## tetragonal Bi₄Re₁₆Ta₁₄Hf₄Li (P4/mmm)
r²SCAN results
⟨γ⟩_Wulff: 0.61 J/m2
relative area of the most exposed facet family in the Wulff construction: 84 %
equilibrium crystal shape (ECS) flatness: 9.7
Wulff shape elongation: 1
particle sphericity from the Wulff construction: 0.44

## GeSbAsTe5 (Pnma)
r²SCAN+rVV10 results
⟨γ⟩_Wulff: 0.26 J/m2
relative area of the most exposed facet family in the Wulff construction: 25 %
equilibrium crystal shape (ECS) flatness: 1.1
Wulff shape elongation: 1.22
particle sphericity from the Wulff construction: 0.92
energy of formation for a particle 5 nanometres in size: 0.081 eV/atom

## wurtzite ZnSe (P63mc)
r²SCAN+rVV10 results
⟨γ⟩_Wulff: 0.60 J/m2
equilibrium crystal shape (ECS) flatness: 1
observed: ZnSe (F-43m): surface energy 0.6 J/m² ((110) face, fracture energy, fracture experiments)

## trigonal gallium vanadium oxide GaVO₄ (P3₁21)
r²SCAN results
remark: with most of the surface rearranged
⟨γ⟩_Wulff: 0.74 J/m2
relative area of the most exposed facet family in the Wulff construction: 68 %
equilibrium crystal shape (ECS) flatness: 1
Wulff shape elongation: 1.04
particle sphericity from the Wulff construction: 0.90
energy of formation for a particle 5 nanometres in size: -2.215 eV/atom

## monoclinic K₂Si₇As₆ (C2/m)
r²SCAN+rVV10 results
⟨γ⟩_Wulff: 0.43 J/m2
relative area of the most exposed facet family in the Wulff construction: 43 %
equilibrium crystal shape (ECS) flatness: 1.34
Wulff shape elongation: 2.11
particle sphericity from the Wulff construction: 0.77
energy of formation for a particle 5 nanometres in size: -0.161 eV/atom

## rhombohedral tin telluride Sn₃Te₄ (R-3m)
r²SCAN+rVV10 results
⟨γ⟩_Wulff: 0.29 J/m2
relative area of the most exposed facet family in the Wulff construction: 39 %
equilibrium crystal shape (ECS) flatness: 2.18
Wulff shape elongation: 1
particle sphericity from the Wulff construction: 0.83
energy of formation for a particle 5 nanometres in size: -0.170 eV/atom

## tetragonal barium copper oxide BaCu₂O₄ (P4/mnc)
r²SCAN results
⟨γ⟩_Wulff: 0.53 J/m2
relative area of the most exposed facet family in the Wulff construction: 84 %
equilibrium crystal shape (ECS) flatness: 1
Wulff shape elongation: 3.24
particle sphericity from the Wulff construction: 0.74
energy of formation for a particle 5 nanometres in size: -1.304 eV/atom

## orthorhombic magnesium zirconium telluride Mg₂ZrTe₄ (Cmmm)
r²SCAN+rVV10 results
⟨γ⟩_Wulff: 0.44 J/m2
relative area of the most exposed facet family in the Wulff construction: 32 %
equilibrium crystal shape (ECS) flatness: 1.06
Wulff shape elongation: 1.18
particle sphericity from the Wulff construction: 0.89
energy of formation for a particle 5 nanometres in size: -0.871 eV/atom

## monoclinic strontium ruthenium oxide SrRuO₃ (C2/c)
r²SCAN results
⟨γ⟩_Wulff: 1.19 J/m2
relative area of the most exposed facet family in the Wulff construction: 18 %
equilibrium crystal shape (ECS) flatness: 1
Wulff shape elongation: 1.16
particle sphericity from the Wulff construction: 0.96
energy of formation for a particle 5 nanometres in size: -1.921 eV/atom

## trigonal zirconium cadmium boride Zr₅Cd₂B₈ (P-3m1)
r²SCAN results
⟨γ⟩_Wulff: 1.68 J/m2
relative area of the most exposed facet family in the Wulff construction: 54 %
equilibrium crystal shape (ECS) flatness: 2.5
Wulff shape elongation: 1
particle sphericity from the Wulff construction: 0.79
energy of formation for a particle 5 nanometres in size: -0.668 eV/atom

## tetragonal Tc₂Ca₂LiCsO₁₀ (P4/nmm)
r²SCAN results
⟨γ⟩_Wulff: 0.18 J/m2
relative area of the most exposed facet family in the Wulff construction: 63 %
equilibrium crystal shape (ECS) flatness: 4.47
Wulff shape elongation: 1
energy of formation for a particle 5 nanometres in size: -2.109 eV/atom

## cubic aluminum vanadium oxide AlVO₄ (I-43d)
r²SCAN results
remark: with most of the surface rearranged
⟨γ⟩_Wulff: 0.90 J/m2
relative area of the most exposed facet family in the Wulff construction: 47 %
equilibrium crystal shape (ECS) flatness: 1
Wulff shape elongation: 1
particle sphericity from the Wulff construction: 0.96
energy of formation for a particle 5 nanometres in size: -2.689 eV/atom

## tetragonal potassium rhodium gallium telluride KRh₆Ga₄Te₂ (P4/mmm)
r²SCAN+rVV10 results
⟨γ⟩_Wulff: 0.73 J/m2
relative area of the most exposed facet family in the Wulff construction: 59 %
equilibrium crystal shape (ECS) flatness: 3.4
Wulff shape elongation: 1
particle sphericity from the Wulff construction: 0.73
energy of formation for a particle 5 nanometres in size: -0.534 eV/atom

## monoclinic Al (Cm)
r²SCAN results
⟨γ⟩_Wulff: 0.44 J/m2
relative area of the most exposed facet family in the Wulff construction: 64 %
equilibrium crystal shape (ECS) flatness: 3.62
Wulff shape elongation: 1.03
particle sphericity from the Wulff construction: 0.67
energy of formation for a particle 5 nanometres in size: 0.151 eV/atom
observed: Al (Fm-3m): mean surface energy 1.14 J/m² (at 23-32% of melting temperature, possibly oxidized surface, void annealing)

## YSnSi (Cmcm)
r²SCAN results
remark: with most of the surface rearranged
⟨γ⟩_Wulff: 0.80 J/m2
relative area of the most exposed facet family in the Wulff construction: 32 %
equilibrium crystal shape (ECS) flatness: 1.02
Wulff shape elongation: 1.26
particle sphericity from the Wulff construction: 0.93
energy of formation for a particle 5 nanometres in size: -0.452 eV/atom

## tetragonal Li₄Sn intermetallic (I4/m)
LDA results
⟨γ⟩_Wulff: 0.61 J/m2
relative area of the most exposed facet family in the Wulff construction: 51 %
equilibrium crystal shape (ECS) flatness: 1
Wulff shape elongation: 1.01
particle sphericity from the Wulff construction: 0.90
energy of formation for a particle 5 nanometres in size: -0.319 eV/atom